First-principles data

DFT (r2SCAN) run on tetragonal Cs3HgH5 (I4/mcm, #140) finished: minimum Hg–H interatomic distance = 1.80 Å, minimum Cs–H interatomic distance = 3.08 Å